Q: What does PBEsol give for monoclinic Pt-Ni compound PtNi2 [#10] (under biaxial strain of +1% in the (001) plane)?
A: The lattice parameter a is 4.442 Å, the lattice constant b is 2.661 Å, the lattice constant c is 6.230 Å, the mass density is 14.10 g/cm3, the average nearest-neighbor distance is 2.516 Å and the minimum distance from Ni to its nearest neighbors is 2.504 Å.

Q: What does PBEsol give for MnZnO3 [R32] (-3% biaxial strain in the (0001) plane)?
A: The maximum site-projected spin moment is 2.207 Bohr magnetons and the mean in-plane stress σ_∥ (positive = tensile) is -10.95 GPa.

Task: estimate the PBE+D3 result for hexagonal Ge3Si3N8 [#174] (under biaxial strain of +1.5% in the (0001) plane).
Answer: electron effective mass m* 0.39 m0

Q: What does PBE give for tetragonal Ni-Co-Ag compound NiCo2Ag [#123]?
A: The mass density is 9.359 g/cm3, the average nearest-neighbor distance is 2.569 Å, the lattice parameter a is 3.632 Å, the lattice constant c is 3.825 Å and the mean Ni-site bond distance (CN = 12) is 2.614 Å.

Task: estimate the PBE result for orthorhombic Mo10Ge3Si3 [#42].
Answer: lattice parameter a 4.962 Å, lattice constant b 13.81 Å, lattice constant c 13.88 Å, mass density 8.807 g/cm3, average nearest-neighbor distance 2.540 Å and minimum distance from Si to its nearest neighbors 2.534 Å

Q: What does PBE give for fluorite-type NiSi2 (under biaxial strain of +1.5% in the (001) plane)?
A: The mass density is 4.690 g/cm3, the average nearest-neighbor distance is 2.365 Å, the minimum distance from Si to its nearest neighbors is 2.365 Å, the longest Si–X distance (X = first-shell neighbor) is 2.365 Å and the strain component in the direction normal to (001) is -2.165 %.
When unstrained NiSi2 (cubic, Fm-3m) is measured, the density is 4.83 g/cm³ (298 K).

Task: estimate the HSE06@PBE result for a 2D form of tungsten oxide WO2.
Answer: electron affinity 4.59 eV

Q: What does PBEsol give for monoclinic zinc cadmium vanadium oxide ZnCdV2O7 [#5] (C2 atomic arrangement with 100% mixed pairs)?
A: The calculated band-gap energy is 2.33 eV.